DFT results

Formula  Space group  System  Theory  Remark  Result  experiment
(1 0 0)-oriented ordered Al0.5Ga0.5N surface  Pca21  5.5 Å thin film  HSE06@PBE  -  calculated smallest direct gap 3.558 eV  -
SbSBr  Pnma  -  HSE06@PBE  -  calculated widest gap near the Fermi level 2.322 eV; calculated gap between filled and empty levels 2.322 eV  optical gap 2.2 eV (approximate, light absorption)
SnCuO2  P4mm  sheet, 3 layers  PBE+D3(BJ)  doubtful: the k-mesh, or the interpolation on it, may be too coarse  density of states within about 0.2 eV of the Fermi level 0.363 states/eV per atom  -
CoMoTi  Ima2  substitutional Zn impurity at the Co site, site fraction 1/8  PET-OMat-S (machine-learned potential)  -  substitution energy 0.83 eV  -
Si3Ge  P-4m2  -  r2SCAN meta-GGA  -  highest zone-centre vibration of the computed cell 494.6 cm⁻¹; energy of mixing from Si and Ge in the Fd-3m structure 12.01 meV/atom  -
Al2InSb3  I-4m2  neutral antisite Sb on the Al sublattice, 30-site supercell, all Δμ = 0 relative to the elemental phases  DFT-LDA  doubtful: it includes the strain energy of another functional's geometry  formation energy 1.35 eV  -
AlAgSSe  Cc  -  DFT (PBEsol)  -  shortest distance between two atoms 2.272 Å  -
ordered GaTe0.25Se0.75  Cm  -  r²SCAN+D3(BJ)  -  mean spacing of the layers 8.175 Å  -